Ba$_5$Sc$_2$Nb$_{14}$O$_{23}$F$_2$ (I4/mmm) was studied in r2SCAN, where its density equals 6.46 g/cm³, its energy above competing phases equals 52 meV/atom, its cohesive energy equals 6.61 eV/atom and its states at Fermi level equals 0.15 per eV per atom.
Ni$_3$CuZn$_4$ (Pmm2) was studied in r2SCAN, where its density equals 8.83 g/cm³, its energy above competing phases equals 16 meV/atom, its cohesive energy equals 3.17 eV/atom and its states at Fermi level equals 0.38 per eV per atom.
Within r2SCAN, garnet-type Na$_3$Ga$_3$Te$_2$O$_{12}$ is found to have a density of 5.09 g/cm³, an energy above competing phases of -34 meV/atom and a cohesive energy of 4.27 eV/atom.
Within r2SCAN, Ca15Eu(O2)16 (Cm) is found to have a density of 3.62 g/cm³, an energy above competing phases of 114 meV/atom and a cohesive energy of 4.67 eV/atom.
Cs2RbMg3F9 (R-3m) was studied in r2SCAN+rVV10, where its density equals 4.29 g/cm³, its energy above competing phases equals 17 meV/atom and its cohesive energy equals 4.61 eV/atom.
BeGaAlO$_4$ (Pnma) was studied in PBEsol, where its density equals 4.66 g/cm³ and its energy above competing phases equals -12 meV/atom.
K3Sc3PoSe5 (P-62m) was studied in r2SCAN, where its density equals 4.33 g/cm³, its energy above competing phases equals 18 meV/atom and its cohesive energy equals 4.21 eV/atom.
Within r2SCAN+rVV10, Ba$_2$Sr$_2$GeTe$_2$ (Fdd2) is found to have a density of 5.04 g/cm³, an energy above competing phases of 57 meV/atom and a cohesive energy of 3.92 eV/atom.
MgNi$_2$F$_6$ (P-31m) was studied in r2SCAN+U+rVV10, where its density equals 4.40 g/cm³ and its energy above competing phases equals 26 meV/atom.
cubic LaCuO$_3$ was studied in r2SCAN+U+rVV10, where its density equals 7.39 g/cm³ and its energy above competing phases equals 20 meV/atom.
AgInSnSe$_2$S$_2$ (Imma) was studied in r2SCAN+rVV10, where its density equals 5.59 g/cm³, its energy above competing phases equals -5 meV/atom and its cohesive energy equals 3.51 eV/atom.
Ni$_3$Ga$_3$Si$_4$ (Im-3m) was studied in r2SCAN, where its density equals 6.12 g/cm³, its energy above competing phases equals 85 meV/atom, its cohesive energy equals 4.36 eV/atom and its states at Fermi level equals 0.16 per eV per atom.
Within r2SCAN+U+rVV10, GeV2F12 (R-3) is found to have a density of 3.75 g/cm³ and an energy above competing phases of 27 meV/atom.
scandium sesquitelluride (Sc$_2$Te$_3$) (R-3) was studied in r2SCAN+rVV10, where its density equals 5.24 g/cm³, its energy above competing phases equals -50 meV/atom and its cohesive energy equals 4.63 eV/atom. As measured, Sc2Te3 (hexagonal) has a density of 5.29 g/cm³ (298 K). As measured, Sc2Te3 (phase not stated) has a cohesive energy of 4.38 eV per atom (heats of formation).
Within r2SCAN, LuNb3O6 (P6322) is found to have a density of 7.29 g/cm³, an energy above competing phases of -24 meV/atom and a cohesive energy of 7.01 eV/atom.
Sr$_2$MgCdSb$_2$Te (R3m) was studied in r2SCAN+rVV10, where its density equals 5.06 g/cm³, its energy above competing phases equals -3 meV/atom and its cohesive energy equals 3.31 eV/atom.
Fe7Rh2Al (P4/mmm) was studied in r2SCAN, where its density equals 8.38 g/cm³, its energy above competing phases equals -1 meV/atom, its cohesive energy equals 5.01 eV/atom and its states at Fermi level equals 0.44 per eV per atom.
Within r2SCAN+rVV10, Cs2LiAlAsP (C2/m) is found to have a density of 4.08 g/cm³, an energy above competing phases of 1 meV/atom and a cohesive energy of 3.05 eV/atom.
As$_7$PO$_{20}$ (P1) was studied in r2SCAN, where its density equals 4.64 g/cm³, its energy above competing phases equals 59 meV/atom and its cohesive energy equals 4.15 eV/atom.
Within HSE06, Cs$_{12}$Ag$_6$Bi$_5$AuCl$_{36}$ (C2/m) is found to have a density of 4.05 g/cm³ and an energy above competing phases of 9 meV/atom.
Within r2SCAN, orthorhombic CsTa3TeSe3S2 (No. 38) is found to have a density of 6.35 g/cm³, an energy above competing phases of -2 meV/atom, a cohesive energy of 5.15 eV/atom and a states at Fermi level of 0.48 per eV per atom.
Within r2SCAN, Y$_{16}$Hf$_{15}$Sb$_{16}$ (I-42m) (spin-restricted) is found to have a density of 8.41 g/cm³, a cohesive energy of 5.14 eV/atom and a states at Fermi level of 0.76 per eV per atom.
Sr$_2$Pt$_2$Al (P3$_1$21) was studied in r2SCAN, where its density equals 8.25 g/cm³, its energy above competing phases equals 15 meV/atom, its cohesive energy equals 4.66 eV/atom and its states at Fermi level equals 0.61 per eV per atom.
Within r2SCAN, Pt$_4$Cu (I4/m) is found to have a density of 19.17 g/cm³, an energy above competing phases of 32 meV/atom, a cohesive energy of 5.39 eV/atom and a states at Fermi level of 1.30 per eV per atom.
Sc$_4$Se$_3$S$_3$ (P2$_1$/m) was studied in r2SCAN+rVV10, where its density equals 3.76 g/cm³, its energy above competing phases equals 73 meV/atom and its cohesive energy equals 5.44 eV/atom.
Within r2SCAN, TiWCo$_2$Ge$_2$ (I-42d) is found to have a density of 9.43 g/cm³, an energy above competing phases of -52 meV/atom and a cohesive energy of 5.36 eV/atom.
K$_{13}$Sc$_{24}$S$_{40}$ (R-3m) was studied in r2SCAN+rVV10, where its density equals 2.77 g/cm³, its energy above competing phases equals 32 meV/atom, its cohesive energy equals 5.15 eV/atom and its states at Fermi level equals 0.22 per eV per atom.
Within r2SCAN, Ba$_4$Pb$_2$CuTi$_4$TaNb$_2$O$_{22}$ (P4/mmm) is found to have a density of 6.33 g/cm³, an energy above competing phases of 42 meV/atom and a cohesive energy of 6.25 eV/atom.
Within r2SCAN, BaCa7Mn15BeP16 (Cm) is found to have a density of 3.68 g/cm³, an energy above competing phases of 32 meV/atom and a cohesive energy of 4.03 eV/atom.
Within r2SCAN+rVV10, Mn2SnO6 (P-31m) is found to have a density of 6.03 g/cm³, an energy above competing phases of 3 meV/atom and a cohesive energy of 5.09 eV/atom.
PbCu$_4$Au$_3$O$_{12}$ (P2) was studied in r2SCAN, where its density equals 8.62 g/cm³, its energy above competing phases equals 73 meV/atom, its cohesive energy equals 3.61 eV/atom and its states at Fermi level equals 0.13 per eV per atom.
Sc$_2$MgCo$_2$ (P4/mbm) was studied in r2SCAN, where its density equals 4.43 g/cm³, its energy above competing phases equals 134 meV/atom, its cohesive energy equals 3.95 eV/atom and its states at Fermi level equals 0.62 per eV per atom.